{"compound": "Sr2ZnGa4Ge3", "space_group": "P-4m2", "system": "neutral Ge vacancy (4-fold site), 40-atom cell, from the pure elements", "method": "r2SCAN", "ΔEf [eV]": 0.2}
{"compound": "Ca3TaN3", "space_group": "Cmcm, No. 63", "system": "neutral calcium vacancy (VCa) (4-fold site), 28-atom supercell, referenced to the pure elements", "method": "PET-MAD-S 1.6 (machine-learned potential)", "ΔEf [eV]": 3.7}